First-principles data

PBEsol ΔSCF on r2SCAN+rVV10 geometries predicts that a Si atom (in C3H9Si; bonded to 3 C, and to 2 Cu of the surface) of the adsorbed product of the step SiMe3(NMe2) → SiMe3* + NMe2* on bare Cu(100) (coverage 0.99 per nm²) (remark: not checked against measurements; the product may have lower forms) has a core-level Si 2p3/2 binding-energy shift (relative to Si bonded to N and 3 C in gaseous SiMe3(NMe2), after adding the adsorbate-free surface's work function) of -1.49 eV.
r2SCAN gives amorphous Ga-Zn-O (Ga:Zn = 2:1) containing one interstitial O2 molecule (charge -2, as a peroxide ion, with O bonded to Zn at 1.97 Å, Zn at 2.01 Å, and O bonded to Ga at 1.87 Å, Zn at 2.06 Å) (remark: a learned potential made the glass) an internuclear separation of the bonded O–O pair of 1.471 angstrom, a highest harmonic vibrational frequency of the defect atoms (host fixed) of 899 cm⁻¹ and a mean Bader charge on those oxygen atoms of -0.71 e.
r2SCAN+rVV10 with HSE06 band edges gives gallium replacing molybdenum in 2H-MoS2 (remark: such peaks were too low in GaN; this method missed its lab check on levels) a luminescence band maximum for radiative capture of an electron by the defect with charge 0 of 0.95 eV.
PBE0-D3(BJ)//ωB97X-D3(BJ) predicts that the appearance of F⁺ from gaseous MoF5(SH) under electron impact (co-products: MoF4(SH) + 2 e⁻) (remark: not checked against measurements) has a reaction threshold energy from thermochemistry at 0 K of 20.36 eV.
r2SCAN+rVV10 predicts that wurtzite GaN with Mg on 4.17% of the cation sites and O on 4.17% of the anion sites (stress-free, one quasi-random Ga46Mg2N46O2 cell, single domain) has a clamped-ion contribution to the piezoelectric constant e33 of -0.83 C/m2, an e33, ionic part of 1.67 C/m2 and a clamped-ion elastic modulus C33 of 451 GPa.
r2SCAN+rVV10 predicts that rutile TiO2 with 1 Al for Ti and 1 interstitial H in 8 formula units (lowest arrangement found, (110) film at 0% biaxial strain, space group P1, the ideal rutile cell's axes a ≤ b) (remark: not checked against measurements) has a cell length a of 4.521 angstrom, a unit cell parameter b of 4.637 angstrom, a cell parameter along the c axis of 2.942 angstrom, a V_cell/Z of 30.84 Å^3 and a max. cell-angle deviation from 90° of 0.8 deg.
scalar-relativistic LDA gives an isolated pair of neutral K and Ru atoms (lowest electronic state found, head-on collision, by centre-of-mass energy) (remark: not checked against measurements) a minimum approach distance at an energy of 1 eV of 1.755 angstrom, a minimum approach distance at an energy of 3 eV of 1.660 angstrom, a minimum approach distance at an energy of 10 eV of 1.490 angstrom, a minimum approach distance at an energy of 30 eV of 1.280 angstrom, a minimum approach distance at an energy of 100 eV of 1.020 angstrom and a minimum approach distance at an energy of 300 eV of 0.800 angstrom.
r2SCAN predicts that a Si dangling bond with two Si back bonds and one O back bond near the Si(001)/Al2O3 interface after F addition (0.6 Å into the Si from interface 1, the upper (001) face of Si against Al2O3) (remark: one site in one model; shallow levels aren't counted; a lower structure may be missing) has a stable charge q for EV ≤ EF ≤ EC of Si of 0.00 e.
As measured, Si (Fd-3m) has a defect level above the valence band of 0.3 eV (for Pt, donor) and a defect level below the conduction band of 0.82 eV (for Pt, donor). HSE06 predicts that substitutional platinum in Si (net spin 1 μB at charge +1 and 0 μB at charge 0) (remark: the spin is unsure) has a (+/0) CTL above the VBM of 0.33 eV and a (+/0) CTL below the CBM of 0.81 eV.
rev-vdW-DF2 gives Ir(211) with adsorbed CCHCHCCCHO a sum of net atomic Bader charges over the adsorbate of -0.88 e, a ΔΦ upon adsorption (1 adsorbate per 1.09 nm²) of -0.78 eV and an ω_max of the adsorbate (harmonic) of 3060 cm⁻¹.
PBEsol on HSE06 geometries gives the complex formed by a vacant nitrogen site and titanium replacing silicon in beta-Si3N4 (charge 0, spin 1/2, on the N site with 3 Si at a mean 1.73 Å, about Cs symmetry, nucleus: Ti with 4 N at 1.91 to 2.75 Å, part of the defect and with the most spin) a site spin magnetisation (Voronoi-cell integration) of 0.531 electrons.
LAK on r2SCAN geometries predicts that a Ga atom (bonded to 5 O; 3.26 Å from the defect) at interstitial H (charge +1; as a hydroxyl; nearest metals Ga at 2.3 Å, Ga at 2.4 Å, Ga at 2.4 Å, Ga at 2.8 Å and Ga at 3.0 Å) in amorphous Ga2O3 (remark: such values missed their lab check; a learned potential made the glass) has a nuclear quadrupole coupling constant C_Q of ⁷¹Ga of -12.4 MHz.
r2SCAN gives cubic CoSi2 [No. 225] (fluorite-type structure, under a constant hydrostatic pressure of 4 GPa, in shear on (001) along [110], other stresses relaxed, stress and strain counted from the hydrostatic state) an ε⊥ (normal to the slip plane) at shear strain γ = 1.4% of 0.0 %, an ε⊥ (normal to the slip plane) at shear strain γ = 3.5% of -0.1 %, an ε⊥ (normal to the slip plane) at shear strain γ = 7% of -0.4 % and an ε⊥ (normal to the slip plane) at shear strain γ = 10.5% of -0.9 %.
PBE0-D3(BJ)//ωB97X-D3(BJ) predicts that gaseous SbF2 (name: antimony difluoride) (remark: not checked against measurements) has an ionization energy without geometry relaxation of 8.81 eV, an adiabatic ionisation energy of 8.70 eV, a vertical EA of 1.18 eV, an adiabatic EA of 1.34 eV and a first VDE of the corresponding monoanion of 1.46 eV.
rev-vdW-DF2 gives surface-bound CH2CN(CH2)CH2 on silicon-terminated NiSi2(111) a sum of net atomic Bader charges over the adsorbate of -1.46 e, a ΔΦ upon adsorption (1 adsorbate per 1.15 nm²) of -0.64 eV and an ω_max of the adsorbate (harmonic) of 3116 cm⁻¹.
HSE06 gives an O vacancy with added 2 F near the interface of amorphous Al2O3 on amorphous InGaZn4O7 (6.4 Å into the amorphous InGaZn4O7 from interface 1) (remark: one site in one model; a lower structure may be missing; not checked against measurements) an EB (bound if positive) relative to 2 separate interstitial F atoms at 7.0 Å in a-InGaZn4O7, for EF = E_VBM(a-InGaZn4O7) of -3.68 eV and an EB (bound if positive) relative to 2 separate interstitial F atoms at 7.0 Å in a-InGaZn4O7, for EF = E_midgap(a-InGaZn4O7) of 1.27 eV.
transition-state theory on optB88-vdW//r2SCAN+rVV10 predicts that tricarbonyl(2,3-dimethylbutadiene)ruthenium adsorbed on a full inhibitor layer of acetylacetone (enol) (bound by Hacac → C5H7O2* + ½ H2; 3.4 per nm²) on bare TiN(100) surface (1.78 nm² cell, gas at 10 Pa) (remark: not checked against measurements; its electronic state is in doubt; with estimated vibrations) has a log10 θeq of the intact molecule at 250 °C, neglecting reactions of -9.2.
CCSD(T)//ωB97X-D3(BJ) predicts that the gas-phase dissociation Al(SiH3)Cl → Al(SiH3) + Cl (remark: not checked against measurements) has a D_0 of 3.73 eV.
transition-state theory on r2SCAN+rVV10 gives the reaction Hf-O + NH3 → Hf-NH2 + H-O of one molecule with one Hf-O bond in amorphous HfO2 (at one 2.25 Å bond picked as typical, with the attacked Hf bonded to 6 O, and the leaving O to 3 Hf at angles of 106° and 140° to the bond) (remark: not checked against measurements; a learned potential made the glass; other bonds change too; the search is unsure in glasses with a metal; the attacked bond doesn't fully break; no tunnelling or back reaction) a log10(r/s⁻¹) for the per-bond rate r at 400 °C and an equilibrium gas pressure of 1 bar of -14.0 and a log10(r/s⁻¹) for the per-bond rate r at 900 °C and an equilibrium gas pressure of 1 bar of -6.2.
r2SCAN+rVV10 gives the band of the in-plane vibration of H bonded to three W (mixed with the up-and-down vibration of H bonded to three W; the higher in wavenumber of 2 such; one mode per cell) at the reacting site before the step Cl* + H* → HCl (earlier: HCl dissociates at a bond to H) on pristine W(110) (1.1 nm² cell) (remark: such values missed their lab check in r2SCAN+rVV10) a harmonic frequency of 901 cm⁻¹ and a harmonic frequency with H replaced by D of 638 cm⁻¹.
r2SCAN predicts that nitrogen replacing oxygen in cubic Cu2O [No. 224] (remark: this charge state isn't settled) has a nitrogen Bader net charge at a total defect charge of +1 of -1.20 e.
rev-vdW-DF2 gives Ge in place of one Si atom 4.5 Å below the Si-terminated hexagonal MoSi2(10-11) surface a vertical offset of Ge above the highest atoms of the clean substrate of -4.52 angstrom, an off-site displacement of Ge of 0.01 angstrom, a Ge–Mo NN distance of 2.59 angstrom, a Ge–Si NN distance of 2.60 angstrom, a Bader charge of the germanium atom of -0.20 e and a largest host-lattice atomic displacement u_max of 0.06 angstrom.
r2SCAN+rVV10 predicts that one H2 molecule in amorphous SiOCN with 11 at.% H (Si40O40N18C10H14 model) (at one cell's bottleneck, in a ring of 8 Si, 2 C, 1 N and 5 O atoms, centred 2.1 Å from the nearest atom of the undisturbed glass, closest contact H to O 2.16 Å, at the transition state) (remark: the glass is a bond-switching model) has a harmonic wavenumber ν̃ of the highest-frequency guest mode in a rigid glass matrix of 4380 cm⁻¹, an ω_harm of the guest (2nd highest mode, fixed host) of 700 cm⁻¹, a 3rd highest harmonic frequency of the guest (host atoms fixed) of 400 cm⁻¹, a 4th highest harmonic eigenfrequency of the guest with the glass immobilised of 340 cm⁻¹ and a 5th highest harmonic eigenfrequency of the guest with the glass immobilised of 250 cm⁻¹.
PBE0-D3(BJ)//ωB97X-D3(BJ) predicts that the gas-phase abstraction Rh(acac)(cod) + H → Rh(cyclo[CH2CH2CHCHCH2CHCHCH])(acac) + H2 (acac: acetylacetonate, cod: 1,5-cyclooctadiene) (remark: the same calculation in ωB97M-V missed its lab check on activation energies) has an enthalpic barrier at 298 K from infinitely separated reactants along the doublet reaction path of 1.1 kJ mol⁻¹.
detailed balance with unit sticking on optB88-vdW//rev-vdW-DF2 gives [CH3][N]1[SiH]2[N]([CH3])[C]12[CH3] adsorbed on Co(0001) (remark: the same calculation in rev-vdW-DF2 missed its lab check on binding energies; some starts fell apart, so it may be short-lived) a log10 k_des (s⁻¹) at 200 °C of -17.3, a log10 k_des (s⁻¹) at 300 °C of -11.2 and a log10 k_des (s⁻¹) at 400 °C of -7.0.
r2SCAN+rVV10 predicts that the reaction [C2H3O2]* + MoOF4 → F* + [C2H3O2]MoOF3 at a full inhibitor layer of acetic acid (bound by AcOH + OH* → C2H3O2* + H2O; 3.4 per nm²), less one molecule per cell, on non-crystalline SiO2 with 4.1 surface OH groups per square nanometer (1.45 nm² cell) (remark: not checked against measurements; one patch of a glass that a learned potential made; the slab has a lower form) has a reaction energy with the products still adsorbed, referenced to the separated reactants of -1.15 eV and a reaction energy to the fully separated products, referenced to the separated reactants of -0.27 eV.
LDA gives GaN (wurtzite), Zn content 16.7% and Si content 16.7% of cation sites ((0001) film at +2% biaxial strain, one quasi-random Ga32Zn8Si8N48 cell) (remark: the same calculation in r2SCAN+rVV10 missed its lab check) an ε∞ (E ⊥ c) of 5.77 and an optical dielectric constant along the c-axis of 5.83.
ωB97X-D3(BJ) gives gaseous CBr3⁻ (singlet, anion of: tribromomethyl radical) a zero-point vibrational energy (ZPVE) of 0.124 eV.
a collision-limit estimate on CCSD(T)//PBE0-D3(BJ) with Lindemann falloff predicts that the gas-phase reaction NbCl5 → NbCl4 + Cl (remark: not checked against measurements) has a log10(k_max / s⁻¹) at 300 °C in 100 Pa N2, with k_max an upper bound on the rate constant of -7.7.
PBEsol predicts that surface V_Lu on LuSi(010) (CrB prototype, Lu termination) (ideal cut, lowest-energy termination) (remark: the same calculation in r2SCAN missed its lab check on pure metals' adatoms; uses lower magnetic states in which it wasn't relaxed; this ideal face wouldn't be stable in equilibrium) has a barrier height for migration along the [001] direction of 2.92 eV, an activation energy for diffusion along [001] (formation + migration), stoichiometric crystal at 300 °C of 3.47 eV, an activation energy for migration across [001] of 3.05 eV and a ΔEf + ΔEm for diffusive transport perpendicular to [001], stoichiometric crystal at 300 °C of 3.61 eV.
ωB97M-V//ωB97X-D3(BJ) gives the gas-phase dissociation Ti(NHMe)4⁺ → Ti(NHMe)3 + NHMe⁺ (rearranged) (remark: not checked against measurements) an energy change on dissociation at 0 K of 2.06 eV.
DD-PBE0 on HSE06 geometries gives the complex formed by a vacant oxygen site and aluminum replacing hafnium in monoclinic HfZrO4 [No. 7] (polar orthorhombic phase, Hf and Zr in alternate (001) planes, charge 0, spin 1/2, on the O site with 2 Hf and 2 Zr at a mean 2.19 Å, about C1 symmetry) a total aluminum spin population of 0.00 electrons, a total hafnium spin population of 0.28 electrons, a total oxygen spin population of 0.31 electrons and a total zirconium spin population of 0.41 electrons.